{"compound": "SrPbF6", "space_group": "Fm-3m", "method": "hybrid DFT (HSE06)", "theoretical bandgap [eV]": 6.04}
{"compound": "NiPdCuSn", "space_group": "I-4m2, tetragonal", "method": "DFT (r2SCAN)", "resistivity × MFP, worst axis [×10⁻¹⁶ Ω m²]": 11.8}